Relaxed structures from a DFT study of interstitial H in amorphous In-Ga-Mg oxide (In:Ga:Mg = 1:1:1)

They can include metastable forms and reference structures, such as a clean host or a free molecule. Learned potentials proposed many of the starting structures, and made any amorphous part.

A periodic cell (Ga22HIn22Mg22O88, charge -1), relaxed in r2SCAN:
155
Lattice="12.3275 0 0 0 12.3275 0 0 0 12.3275" pbc="T T T"
O 11.237 3.572 0.224
In 1.099 3.28 0.362
Mg 3.206 9.17 0.42
Mg 7.695 1.55 0.607
O 6.639 9.969 0.698
O 5.912 2.675 0.809
In 4.2 3.959 0.82
In 11.299 5.667 0.88
O 4.429 7.684 0.901
In 6.586 7.833 0.873
Mg 2.166 12.229 0.86
Mg 2.41 6.565 0.972
O 4.065 0.001 1.092
O 11.137 0.965 1.235
O 0.971 5.224 1.257
O 8.667 7.792 1.328
Ga 10.219 8.721 1.323
O 7.174 5.398 1.415
O 11.546 10.157 1.534
In 9.999 11.71 1.82
O 2.591 3.063 1.875
O 11.509 7.481 1.908
O 7.916 0.118 2.142
O 8.543 2.571 2.088
Mg 10.4 3.154 2.09
Ga 7.332 10.729 2.206
O 2.784 9.709 2.409
In 6.814 3.712 2.518
O 10.014 5.114 2.535
O 12.319 3.087 2.683
Mg 8.377 6.421 2.685
Mg 4.217 11.361 2.743
O 4.807 4.315 2.841
O 9.049 10.018 2.754
O 1.377 12.122 2.765
Mg 0.736 10.221 2.929
O 2.756 6.44 2.979
O 6.456 7.397 2.977
In 12.22 1.17 3.275
In 1.457 4.541 3.278
O 5.937 10.489 3.329
Mg 3.75 2.549 3.387
Mg 4.785 6.238 3.47
Ga 2.707 8.244 3.579
Ga 11.814 7.261 3.718
O 10.305 0.337 3.87
O 3.98 0.658 3.936
In 8.389 1.435 3.947
O 0.887 8.424 4.011
Ga 5.901 8.801 4.006
O 10.104 7.842 4.317
O 6.85 2.922 4.429
O 10.012 2.993 4.441
Ga 10.104 4.872 4.416
O 12.095 5.555 4.37
Ga 9.954 9.68 4.357
O 11.655 10.419 4.427
O 4.269 8.145 4.541
O 8.328 5.647 4.572
O 2.61 3.453 4.707
Mg 2.179 12.286 4.743
O 0.326 0.711 5.34
O 7.279 0.379 5.431
O 5.275 5.835 5.425
O 2.066 10.403 5.374
O 6.953 8.641 5.54
In 5.097 0.506 5.703
O 9.262 10.767 5.654
Ga 10.993 12.031 5.652
Ga 0.453 9.639 5.796
In 6.941 4.446 5.916
In 8.567 7.298 5.934
Mg 7.126 10.699 5.924
O 5.134 10.76 5.889
In 3.674 4.614 6.061
Mg 0.125 5.125 6.407
O 10.381 5.107 6.355
O 2.029 5.7 6.404
Mg 5.254 7.674 6.393
O 3.018 0.491 6.512
In 10.452 2.823 6.482
O 0.435 8.124 6.793
O 0.095 3.219 6.915
O 10.031 0.82 6.955
O 5.226 3.605 6.953
O 9.853 8.474 7.036
In 3.385 10.468 7.011
O 11.718 10.777 6.967
Mg 7.775 1.3 7.142
In 1.411 1.669 7.088
O 8.404 3.25 7.122
O 7.538 6.039 7.304
O 3.49 8.061 7.322
Ga 1.792 7.121 7.521
Ga 9.544 10.209 7.48
O 5.756 0.99 7.652
O 7.718 10.559 7.793
Mg 11.306 7.691 8.104
In 9.215 5.07 8.242
O 0.023 5.964 8.196
Ga 4.78 2.442 8.298
H 4.538 10.494 8.431
O 2.997 2.866 8.511
O 5.962 8.088 8.459
O 2.095 10.358 8.7
O 0.74 0.717 8.869
Mg 9.965 0.633 8.988
In 0.164 10.906 9.001
O 8.099 1.224 9.106
O 9.743 6.906 9.145
Ga 4.064 7.685 9.057
Ga 6.885 9.558 9.094
O 10.216 10.986 9.079
Mg 6.55 6.275 9.168
O 2.221 6.876 9.355
Mg 6.164 0.324 9.524
O 10.608 3.991 9.495
O 4.623 5.922 9.51
Ga 12.262 4.879 9.646
O 12.189 8.76 9.643
O 7.624 4.632 9.686
O 5.706 2.429 9.926
Ga 7.497 2.777 9.89
In 2.145 1.67 10.126
O 3.893 0.388 10.192
Mg 3.143 4.584 10.178
In 3.555 10.661 10.19
O 5.946 10.765 10.159
O 1.195 3.83 10.477
Ga 1.024 7.608 10.527
O 8.206 9.56 10.455
O 10.673 1.413 10.619
O 3.979 8.625 10.656
Ga 10.341 7.14 10.803
Ga 9.952 10.281 10.845
O 12.072 6.268 10.982
Ga 10.242 3.123 11.091
O 11.767 11.178 11.133
O 6.602 6.789 11.303
Mg 4.631 6.846 11.432
O 3.397 2.802 11.51
O 6.78 0.415 11.598
O 8.421 2.981 11.554
Ga 7.283 10.908 11.561
Ga 11.713 0.559 11.83
In 7.779 5.126 11.812
O 10.612 8.723 11.76
In 4.824 1.209 11.946
O 9.692 5.81 11.879
O 2.186 10.68 11.941
O 1.121 1.213 12.028
O 3.402 5.453 12.001
O 1.528 8.063 12.249
Mg 0.342 9.74 12.15
O 9.127 11.28 12.2

A periodic cell (Ga22HIn22Mg22O88, charge -1), relaxed in HSE06:
155
Lattice="12.3275 0 0 0 12.3275 0 0 0 12.3275" pbc="T T T"
O 11.224 3.564 0.232
In 1.077 3.274 0.357
Mg 3.196 9.165 0.427
Mg 7.691 1.554 0.605
O 6.66 9.977 0.691
O 5.899 2.659 0.819
In 4.192 3.942 0.82
In 11.285 5.655 0.897
O 4.442 7.705 0.892
In 6.589 7.851 0.868
Mg 2.159 12.227 0.864
Mg 2.39 6.552 0.959
O 4.051 0.012 1.111
O 11.157 0.926 1.227
O 0.953 5.212 1.256
Ga 10.224 8.705 1.317
O 7.198 5.368 1.415
O 8.66 7.803 1.354
O 11.534 10.144 1.538
In 9.987 11.707 1.804
O 2.572 3.063 1.855
O 11.501 7.466 1.913
O 7.916 0.119 2.14
O 8.543 2.56 2.088
Mg 10.392 3.159 2.114
Ga 7.325 10.738 2.208
O 2.775 9.708 2.409
In 6.807 3.695 2.507
O 10.017 5.111 2.549
O 12.31 3.065 2.694
Mg 8.369 6.41 2.683
O 4.806 4.301 2.825
O 9.041 10.039 2.759
Mg 4.2 11.363 2.751
O 1.373 12.119 2.77
Mg 0.732 10.22 2.932
O 2.751 6.44 2.958
O 6.444 7.389 2.958
In 12.211 1.151 3.272
In 1.435 4.534 3.263
O 5.922 10.474 3.312
Mg 3.723 2.543 3.367
Mg 4.784 6.232 3.442
Ga 2.704 8.236 3.562
Ga 11.813 7.268 3.726
O 10.301 0.338 3.867
O 3.977 0.665 3.947
In 8.393 1.441 3.946
O 0.89 8.425 4.007
Ga 5.896 8.789 3.992
O 10.122 7.868 4.335
Ga 9.96 9.699 4.346
O 6.887 2.956 4.424
O 10.005 3 4.449
Ga 10.109 4.878 4.432
O 12.096 5.559 4.371
O 11.663 10.425 4.434
O 4.263 8.144 4.526
O 8.353 5.679 4.59
O 2.615 3.489 4.671
Mg 2.17 12.281 4.753
O 0.321 0.706 5.336
O 7.272 0.395 5.425
O 5.284 5.842 5.401
O 2.066 10.407 5.396
O 6.944 8.642 5.526
In 5.086 0.496 5.705
O 9.272 10.766 5.659
Ga 10.994 12.033 5.657
Ga 0.454 9.642 5.803
In 6.949 4.461 5.914
In 8.558 7.32 5.94
Mg 7.123 10.706 5.929
O 5.132 10.768 5.901
In 3.684 4.635 6.013
Mg 0.14 5.097 6.418
O 10.399 5.078 6.368
O 2.04 5.685 6.421
Mg 5.246 7.677 6.378
O 3.006 0.498 6.51
In 10.451 2.821 6.478
O 0.446 8.124 6.794
O 0.095 3.19 6.908
O 5.214 3.64 6.941
O 10.041 0.828 6.958
In 3.383 10.469 7.02
O 11.72 10.776 6.972
Mg 7.758 1.323 7.137
In 1.396 1.642 7.108
O 8.407 3.26 7.122
O 9.846 8.466 7.052
O 7.551 6.038 7.301
O 3.499 8.054 7.32
Ga 1.799 7.115 7.518
Ga 9.548 10.203 7.48
O 5.742 1.013 7.637
O 7.725 10.54 7.783
Mg 11.315 7.678 8.095
In 9.221 5.068 8.243
O 0.042 5.952 8.199
Ga 4.781 2.472 8.282
H 4.534 10.483 8.436
O 2.999 2.849 8.529
O 5.968 8.084 8.467
O 2.093 10.37 8.707
O 0.766 0.706 8.889
Mg 9.939 0.625 8.988
In 0.162 10.9 9.001
O 8.086 1.237 9.098
O 9.768 6.886 9.145
Ga 4.071 7.685 9.056
Ga 6.883 9.563 9.091
O 10.216 10.986 9.077
Mg 6.545 6.27 9.169
O 2.225 6.902 9.349
Mg 6.137 0.343 9.52
O 10.613 4.001 9.515
O 4.622 5.927 9.527
O 12.183 8.756 9.639
O 7.634 4.642 9.694
Ga 12.27 4.88 9.657
O 5.706 2.442 9.903
Ga 7.491 2.786 9.892
In 2.17 1.662 10.135
O 5.954 10.782 10.144
O 3.898 0.37 10.222
Mg 3.161 4.564 10.204
In 3.546 10.654 10.194
O 8.203 9.574 10.449
O 1.203 3.835 10.496
Ga 1.025 7.615 10.518
O 10.67 1.405 10.612
O 3.986 8.634 10.648
Ga 10.367 7.138 10.796
Ga 9.951 10.281 10.841
O 12.085 6.271 10.981
Ga 10.241 3.11 11.092
O 11.773 11.169 11.126
O 6.605 6.787 11.325
Mg 4.632 6.85 11.438
O 3.423 2.79 11.506
O 8.419 2.99 11.549
Ga 7.285 10.918 11.549
O 6.773 0.423 11.599
Ga 11.719 0.549 11.815
In 7.801 5.144 11.812
O 10.601 8.723 11.755
O 9.702 5.837 11.894
O 1.122 1.216 12.02
In 4.824 1.191 11.966
O 3.418 5.448 12.017
O 2.188 10.677 11.95
O 1.527 8.063 12.242
Mg 0.344 9.743 12.159
O 9.13 11.291 12.185

A periodic cell (Ga22HIn22Mg22O88, charge +1), relaxed in r2SCAN:
155
Lattice="12.3275 0 0 0 12.3275 0 0 0 12.3275" pbc="T T T"
O 11.242 3.576 0.176
In 1.095 3.271 0.362
Mg 3.156 9.179 0.457
Mg 7.678 1.532 0.595
O 6.567 10.037 0.748
O 5.905 2.664 0.801
In 4.176 3.929 0.851
In 11.303 5.642 0.88
O 4.424 7.73 0.893
In 6.569 7.902 0.902
Mg 2.115 12.234 0.859
Mg 2.408 6.555 1.011
O 4.024 12.296 1.093
O 11.061 0.992 1.218
O 0.974 5.217 1.292
O 8.646 7.804 1.326
Ga 10.209 8.72 1.298
O 7.109 5.394 1.476
O 11.497 10.155 1.522
In 9.943 11.717 1.818
O 2.56 3.022 1.901
O 11.498 7.472 1.863
Mg 10.377 3.105 1.996
O 8.524 2.544 2.096
O 7.844 0.123 2.162
Ga 7.253 10.745 2.304
O 2.73 9.709 2.389
In 6.806 3.662 2.537
O 9.986 5.079 2.494
O 12.264 3.079 2.669
Mg 8.368 6.416 2.678
O 8.986 10.039 2.768
Mg 4.171 11.329 2.754
O 1.332 12.14 2.759
O 4.787 4.22 2.871
Mg 0.713 10.234 2.934
O 2.834 6.453 3.002
O 6.371 7.426 2.994
In 12.166 1.167 3.273
In 1.42 4.476 3.287
Mg 3.721 2.466 3.408
Mg 4.838 6.145 3.356
Ga 2.682 8.237 3.55
O 5.896 10.472 3.481
Ga 11.794 7.245 3.67
O 10.263 0.325 3.868
O 3.965 0.573 3.997
In 8.351 1.4 3.972
O 0.86 8.394 4.028
Ga 5.869 8.747 4.132
O 10.092 7.856 4.247
O 12.05 5.539 4.348
Ga 9.937 9.702 4.333
Ga 10.087 4.83 4.367
O 11.64 10.427 4.431
O 6.849 2.902 4.462
O 9.983 2.978 4.504
O 8.322 5.634 4.546
O 2.578 3.409 4.72
O 4.124 8.462 4.703
Mg 2.129 0.01 4.789
O 5.294 5.877 5.312
O 2.009 10.441 5.278
O 0.271 0.764 5.35
O 7.219 0.352 5.471
O 7.023 8.588 5.585
O 9.289 10.775 5.669
Ga 10.967 12.062 5.666
In 5.002 0.443 5.826
Ga 0.417 9.647 5.781
In 6.95 4.45 5.891
In 3.68 4.675 5.947
In 8.751 7.243 5.908
Mg 7.18 10.691 5.961
O 1.977 5.66 6.337
O 5.225 10.759 6.341
Mg 0.053 5.145 6.375
O 10.308 5.231 6.35
O 2.949 0.609 6.537
In 10.391 2.838 6.537
In 3.511 9.727 6.471
Mg 5.765 7.339 6.65
O 0.643 8.266 6.937
O 9.991 0.826 6.974
O 0.011 3.281 6.999
O 5.212 3.805 7.011
O 10.033 8.481 6.958
O 11.763 10.804 6.989
Mg 7.713 1.35 7.141
In 1.389 1.794 7.065
O 8.375 3.314 7.17
O 7.451 6.145 7.272
O 3.599 7.819 7.347
Ga 9.612 10.178 7.47
Ga 1.782 6.966 7.574
O 5.714 1.13 7.666
O 7.803 10.49 7.805
H 2.663 11.575 7.988
O 0.05 6.018 8.172
Mg 11.417 7.781 8.154
Ga 4.771 2.599 8.315
In 9.191 5.151 8.251
O 2.556 10.661 8.356
O 2.979 2.958 8.565
O 5.981 8.082 8.569
O 0.852 0.65 8.838
Mg 9.882 0.589 8.991
In 0.236 10.947 8.994
O 8.044 1.243 9.108
O 9.77 7.012 9.126
Ga 4.094 7.587 9.109
Ga 6.9 9.588 9.096
O 10.244 10.944 9.085
Mg 6.596 6.303 9.335
O 2.26 6.736 9.405
Mg 6.089 0.407 9.519
O 10.598 4.069 9.475
Ga 12.267 4.909 9.631
O 4.686 5.889 9.608
O 7.67 4.681 9.72
O 0.173 8.908 9.678
Ga 7.485 2.819 9.887
O 5.686 2.518 9.952
O 5.807 10.79 10.003
In 2.138 1.709 10.131
O 3.887 0.414 10.181
Mg 3.121 4.604 10.197
In 3.628 10.696 10.287
O 10.684 1.44 10.547
O 1.171 3.852 10.485
O 8.119 9.641 10.521
Ga 1.128 7.582 10.585
O 3.876 8.633 10.613
Ga 10.299 7.128 10.821
O 12.066 6.331 10.939
Ga 9.919 10.336 10.86
Ga 10.238 3.143 11.04
O 11.75 11.214 11.127
O 6.621 6.803 11.371
O 3.353 2.796 11.549
Mg 4.641 6.821 11.495
O 6.716 0.406 11.568
O 8.422 2.983 11.553
Ga 7.234 10.946 11.599
O 10.593 8.748 11.702
Ga 11.668 0.593 11.821
In 7.768 5.106 11.893
O 9.682 5.802 11.889
O 2.171 10.682 11.887
O 1.089 1.215 12.014
In 4.782 1.216 11.979
O 3.398 5.447 12.049
Mg 0.305 9.729 12.086
O 9.091 11.354 12.191
O 1.528 8.053 12.311

A periodic cell (Ga22HIn22Mg22O88, charge +1), relaxed in HSE06:
155
Lattice="12.3275 0 0 0 12.3275 0 0 0 12.3275" pbc="T T T"
O 11.235 3.569 0.186
In 1.085 3.269 0.348
Mg 3.148 9.179 0.461
Mg 7.674 1.535 0.592
O 6.591 10.04 0.742
O 5.892 2.647 0.808
In 4.168 3.915 0.851
In 11.291 5.627 0.906
O 4.436 7.755 0.874
In 6.567 7.913 0.901
Mg 2.115 12.231 0.86
Mg 2.392 6.545 1
O 4.014 12.304 1.107
O 11.077 0.96 1.214
O 0.96 5.205 1.293
Ga 10.212 8.703 1.294
O 8.636 7.816 1.356
O 7.131 5.366 1.473
O 11.486 10.143 1.527
In 9.933 11.714 1.806
O 2.542 3.022 1.881
O 11.484 7.455 1.877
Mg 10.372 3.103 2.016
O 8.524 2.534 2.092
O 7.849 0.123 2.16
Ga 7.252 10.751 2.302
O 2.726 9.716 2.386
In 6.8 3.645 2.522
O 9.988 5.069 2.509
O 12.251 3.057 2.689
Mg 8.361 6.398 2.673
O 8.984 10.058 2.778
Mg 4.162 11.333 2.759
O 1.329 12.138 2.76
O 4.788 4.21 2.854
Mg 0.71 10.235 2.936
O 2.841 6.467 2.979
O 6.352 7.42 2.982
In 12.159 1.146 3.272
In 1.395 4.461 3.273
Mg 4.834 6.134 3.343
Mg 3.697 2.466 3.391
Ga 2.684 8.239 3.534
O 5.888 10.461 3.459
Ga 11.797 7.255 3.685
O 10.261 0.325 3.868
O 3.965 0.582 4.001
In 8.356 1.408 3.969
O 0.867 8.402 4.015
Ga 5.859 8.742 4.12
O 10.116 7.886 4.279
Ga 9.947 9.725 4.327
Ga 10.093 4.833 4.384
O 12.053 5.544 4.351
O 11.65 10.436 4.442
O 6.885 2.935 4.451
O 9.97 2.982 4.511
O 8.348 5.665 4.562
O 2.585 3.45 4.681
O 4.116 8.472 4.693
Mg 2.128 0.007 4.794
O 0.269 0.752 5.347
O 5.296 5.88 5.303
O 2.016 10.444 5.303
O 7.216 0.373 5.466
O 7.009 8.593 5.576
O 9.299 10.777 5.679
Ga 10.968 12.064 5.675
In 4.991 0.446 5.826
Ga 0.424 9.655 5.79
In 6.955 4.462 5.888
In 3.684 4.685 5.919
In 8.731 7.276 5.902
Mg 7.175 10.707 5.963
O 5.219 10.772 6.319
Mg 0.07 5.115 6.387
O 10.328 5.184 6.365
O 1.989 5.643 6.36
O 2.941 0.64 6.523
In 10.382 2.842 6.533
In 3.526 9.722 6.465
Mg 5.769 7.335 6.651
O 0.627 8.244 6.911
O 10.007 0.836 6.98
O 0.008 3.247 6.994
O 5.2 3.803 6.981
O 10.003 8.473 6.988
O 11.769 10.803 6.998
Mg 7.692 1.371 7.139
In 1.357 1.753 7.082
O 8.369 3.324 7.17
O 7.461 6.145 7.26
O 3.605 7.827 7.341
Ga 9.602 10.177 7.477
Ga 1.78 6.968 7.567
O 5.699 1.135 7.658
O 7.794 10.48 7.798
H 2.665 11.562 8.002
Mg 11.414 7.761 8.138
In 9.196 5.151 8.25
O 0.062 6.003 8.174
Ga 4.77 2.614 8.302
O 2.576 10.651 8.361
O 2.987 2.95 8.595
O 5.986 8.076 8.572
O 0.881 0.624 8.858
Mg 9.863 0.591 8.99
In 0.22 10.941 8.998
O 8.036 1.259 9.1
O 9.789 6.987 9.131
Ga 4.089 7.585 9.105
Ga 6.892 9.592 9.096
O 10.236 10.951 9.085
Mg 6.587 6.302 9.347
O 2.259 6.772 9.391
Mg 6.076 0.423 9.52
O 10.602 4.078 9.497
Ga 12.273 4.911 9.643
O 4.679 5.893 9.617
O 7.68 4.695 9.723
O 0.163 8.91 9.658
O 5.69 2.531 9.93
Ga 7.482 2.832 9.886
O 5.808 10.8 9.998
In 2.164 1.698 10.139
O 3.894 0.402 10.208
Mg 3.141 4.574 10.218
In 3.633 10.69 10.287
O 10.68 1.433 10.547
O 1.178 3.857 10.502
O 8.117 9.657 10.51
Ga 1.125 7.598 10.572
O 3.885 8.641 10.597
Ga 10.327 7.122 10.818
O 12.08 6.336 10.935
Ga 9.918 10.334 10.858
Ga 10.239 3.132 11.045
O 11.754 11.206 11.124
O 6.621 6.798 11.386
O 8.421 2.997 11.547
Mg 4.64 6.826 11.497
O 6.714 0.409 11.568
O 3.373 2.783 11.551
Ga 7.24 10.953 11.593
O 10.583 8.746 11.7
Ga 11.673 0.585 11.813
In 7.792 5.125 11.891
O 9.695 5.828 11.911
O 2.178 10.681 11.888
O 1.09 1.218 12.006
In 4.784 1.2 11.997
O 3.412 5.44 12.062
Mg 0.308 9.737 12.103
O 9.095 11.356 12.182
O 1.527 8.057 12.3

A periodic cell (Ga22HIn22Mg22O88, charge +1), relaxed in r2SCAN:
155
Lattice="12.3275 0 0 0 12.3275 0 0 0 12.3275" pbc="T T T"
In 1.126 3.253 0.157
O 11.252 3.495 0.176
Mg 3.29 9.08 0.403
Mg 7.628 1.681 0.59
O 6.549 10.185 0.716
In 6.846 8.11 0.756
Mg 2.123 12.233 0.779
O 5.843 2.749 0.92
In 11.247 5.562 0.909
In 4.084 3.948 0.961
Mg 2.208 6.513 1.04
O 4.66 7.714 0.975
O 11.048 0.886 1.133
Ga 10.406 8.639 1.181
O 0.91 5.087 1.305
O 8.84 7.797 1.299
O 3.88 0.375 1.522
O 7.102 5.492 1.501
O 11.502 10.131 1.481
In 9.8 11.679 1.74
O 11.672 7.403 1.811
O 2.399 2.963 1.857
Mg 10.336 3.06 1.968
O 7.754 0.203 2.113
O 8.479 2.623 2.136
O 2.716 9.645 2.351
Ga 7.095 10.859 2.359
Mg 5.052 6.515 2.53
In 6.773 3.79 2.63
O 10.007 5.042 2.595
O 1.323 12.069 2.604
Mg 8.411 6.523 2.739
O 8.81 10.105 2.778
O 4.778 4.577 2.857
O 6.601 7.701 2.906
Mg 0.7 10.194 2.896
Mg 3.312 1.73 3.049
O 11.996 2.913 2.984
O 2.937 6.524 2.994
Mg 3.927 11.21 2.969
In 12.078 0.915 3.116
In 1.204 4.235 3.249
O 5.763 10.517 3.522
Ga 11.798 7.203 3.646
Ga 2.708 8.256 3.604
O 10.139 0.265 3.785
In 8.266 1.413 3.984
O 0.857 8.404 4.008
O 10.044 7.793 4.116
Ga 5.866 8.766 4.181
Ga 9.832 9.633 4.234
O 3.682 0.321 4.301
O 12.171 5.538 4.315
O 11.573 10.343 4.381
O 6.797 2.939 4.488
O 2.634 3.308 4.515
Ga 9.927 4.736 4.482
O 8.231 5.6 4.542
O 9.772 2.931 4.816
O 4.095 8.612 4.764
In 3.835 5.048 4.887
O 5.508 6.122 5.205
O 0.039 0.698 5.266
Mg 1.952 0.092 5.352
O 7.167 0.361 5.496
O 1.944 10.478 5.453
O 7.029 8.66 5.62
O 9.264 10.685 5.645
Ga 10.853 11.835 5.578
Ga 0.403 9.496 5.741
In 6.807 4.489 5.949
In 8.73 7.214 5.908
In 4.908 0.498 5.976
Mg 7.131 10.721 6.029
In 11.175 2.268 6.163
Mg 0.021 5.289 6.285
O 2.215 5.388 6.301
O 10.291 5.437 6.279
O 5.174 10.827 6.547
O 4.818 3.793 6.601
In 2.367 3.126 6.701
Mg 5.772 7.409 6.7
In 3.454 9.76 6.688
O 2.835 1.095 6.769
O 0.306 3.427 6.82
O 0.71 7.984 6.753
O 10.01 0.739 6.94
O 10.094 8.419 6.886
O 11.765 10.645 6.962
Mg 7.769 1.393 7.125
O 7.437 6.191 7.301
O 3.681 7.736 7.368
O 7.961 3.388 7.486
Ga 1.958 6.791 7.512
Ga 9.662 10.085 7.466
O 5.732 1.28 7.685
O 7.877 10.469 7.818
H 1.64 0.528 8.007
O 0.201 5.923 8.137
Mg 11.491 7.661 8.053
Ga 4.942 2.887 8.21
In 9.236 5.063 8.151
O 2.497 10.307 8.538
O 5.999 8.153 8.604
O 3.169 3.217 8.717
O 1.046 0.504 8.805
In 0.383 10.748 8.927
Mg 9.872 0.511 8.962
O 8.062 1.204 9.119
O 9.887 6.914 9.05
Ga 6.917 9.654 9.113
O 10.301 10.874 9.068
Ga 4.151 7.59 9.175
O 10.638 4.005 9.443
Mg 6.726 6.409 9.353
O 2.362 6.663 9.406
Mg 6.063 0.589 9.572
Ga 7.588 2.964 9.589
Ga 12.29 4.834 9.579
O 0.145 8.725 9.563
O 4.82 5.919 9.699
O 7.809 4.828 9.777
O 5.785 2.747 9.853
In 2.274 1.751 10.022
O 5.868 10.905 9.997
Mg 3.229 4.689 10.216
In 3.676 10.687 10.208
O 3.949 0.448 10.314
O 1.221 3.797 10.412
O 10.759 1.392 10.468
Ga 1.151 7.501 10.517
O 8.109 9.627 10.568
Ga 10.39 7.04 10.747
O 4.025 8.613 10.721
Ga 9.955 10.271 10.81
O 12.136 6.221 10.924
Ga 10.24 3.068 11.005
O 11.869 11.129 11.064
O 6.75 6.876 11.384
O 8.434 2.988 11.488
O 6.655 0.504 11.633
O 3.365 2.829 11.606
Mg 4.769 6.805 11.565
O 10.672 8.688 11.61
Ga 7.259 11.063 11.556
Ga 11.706 0.509 11.741
O 1.122 1.18 11.895
In 7.791 5.09 11.909
O 9.719 5.792 11.886
O 2.355 10.669 11.946
In 4.75 1.237 12.141
O 3.393 5.511 12.135
Mg 0.449 9.731 12.085
O 9.135 11.404 12.066
O 1.583 8.034 12.237

A periodic cell (Ga22HIn22Mg22O88, charge +1), relaxed in HSE06:
155
Lattice="12.3275 0 0 0 12.3275 0 0 0 12.3275" pbc="T T T"
In 1.099 3.241 0.164
O 11.23 3.489 0.19
Mg 3.27 9.077 0.391
Mg 7.615 1.69 0.594
O 6.587 10.179 0.719
In 6.843 8.106 0.766
Mg 2.112 12.206 0.766
In 11.23 5.547 0.943
O 4.676 7.756 0.945
O 5.812 2.73 0.951
In 4.066 3.936 0.985
Mg 2.167 6.5 1.011
O 11.065 0.853 1.13
Ga 10.409 8.629 1.181
O 0.891 5.068 1.302
O 8.829 7.817 1.335
O 3.865 0.343 1.501
O 7.14 5.454 1.483
O 11.505 10.122 1.483
In 9.795 11.682 1.734
O 11.661 7.388 1.817
O 2.384 2.959 1.851
Mg 10.319 3.071 2
O 7.761 0.201 2.114
O 8.467 2.62 2.138
O 2.707 9.675 2.339
Ga 7.112 10.857 2.361
Mg 4.97 6.546 2.496
In 6.752 3.788 2.622
O 10.005 5.041 2.622
O 1.333 12.119 2.616
Mg 8.382 6.508 2.736
O 8.826 10.123 2.791
O 4.777 4.615 2.855
O 2.91 6.569 2.92
O 6.56 7.661 2.902
Mg 0.705 10.223 2.895
Mg 3.203 1.632 2.998
O 12.001 2.906 2.969
Mg 3.949 11.192 2.966
In 12.055 0.915 3.119
In 1.196 4.233 3.251
O 5.779 10.498 3.51
Ga 2.698 8.273 3.576
Ga 11.81 7.214 3.653
O 10.134 0.271 3.786
In 8.267 1.422 3.981
O 0.858 8.428 4
O 10.078 7.821 4.15
Ga 5.863 8.748 4.177
Ga 9.854 9.655 4.238
O 3.687 0.305 4.294
O 12.202 5.554 4.314
O 11.589 10.367 4.391
O 6.839 2.982 4.486
O 2.614 3.319 4.513
Ga 9.906 4.745 4.504
O 8.238 5.636 4.562
O 4.089 8.606 4.734
O 9.785 2.935 4.805
In 3.873 4.989 4.918
O 0.041 0.704 5.26
O 5.501 6.1 5.268
Mg 1.952 0.085 5.352
O 7.166 0.378 5.489
O 1.957 10.476 5.466
O 7.028 8.655 5.612
Ga 10.87 11.835 5.601
Ga 0.418 9.498 5.743
O 9.282 10.689 5.659
In 8.738 7.231 5.917
In 4.9 0.491 5.968
In 6.821 4.501 5.966
Mg 7.126 10.728 6.023
In 11.175 2.267 6.145
Mg 0.024 5.285 6.282
O 2.24 5.371 6.31
O 10.296 5.428 6.286
O 5.166 10.827 6.516
O 4.835 3.754 6.589
O 2.836 1.106 6.748
In 2.342 3.119 6.7
Mg 5.792 7.411 6.714
O 0.712 7.972 6.738
In 3.462 9.756 6.683
O 0.296 3.421 6.805
O 10.036 0.748 6.945
O 10.081 8.421 6.918
O 11.791 10.644 6.969
Mg 7.746 1.404 7.127
O 7.463 6.199 7.31
O 3.683 7.749 7.366
O 7.964 3.399 7.492
Ga 1.966 6.783 7.499
Ga 9.643 10.085 7.477
O 5.717 1.254 7.683
O 7.858 10.46 7.808
H 1.667 0.527 8.022
Mg 11.501 7.654 8.047
O 0.214 5.912 8.132
Ga 4.923 2.858 8.197
In 9.245 5.073 8.162
O 2.509 10.317 8.531
O 6.002 8.15 8.614
O 3.159 3.202 8.713
O 1.085 0.495 8.822
In 0.4 10.746 8.919
Mg 9.866 0.518 8.957
O 8.059 1.216 9.111
O 9.916 6.898 9.059
Ga 6.906 9.662 9.116
O 10.29 10.883 9.06
Ga 4.148 7.586 9.17
Mg 6.721 6.409 9.366
O 2.366 6.669 9.39
O 10.642 4.013 9.462
Mg 6.064 0.592 9.578
Ga 7.582 2.975 9.581
Ga 12.298 4.836 9.583
O 0.151 8.732 9.554
O 4.816 5.923 9.709
O 5.784 2.748 9.826
O 7.814 4.835 9.778
In 2.284 1.753 10.043
O 5.859 10.91 10
Mg 3.246 4.67 10.237
In 3.672 10.687 10.204
O 3.942 0.442 10.34
O 1.222 3.793 10.429
O 10.752 1.388 10.471
Ga 1.161 7.508 10.496
O 8.108 9.652 10.554
Ga 10.424 7.041 10.748
O 4.011 8.619 10.701
Ga 9.955 10.276 10.802
O 12.157 6.226 10.91
Ga 10.235 3.06 11.01
O 11.871 11.125 11.048
O 6.755 6.877 11.396
O 8.427 2.999 11.48
O 6.65 0.505 11.641
O 3.377 2.826 11.613
Mg 4.77 6.813 11.564
O 10.663 8.693 11.611
Ga 7.267 11.068 11.56
Ga 11.705 0.499 11.733
O 1.117 1.179 11.896
In 7.821 5.109 11.898
O 9.737 5.825 11.908
O 2.341 10.658 11.927
Mg 0.436 9.724 12.076
O 9.143 11.402 12.064
In 4.745 1.229 12.152
O 3.412 5.508 12.157
O 1.575 8.033 12.22
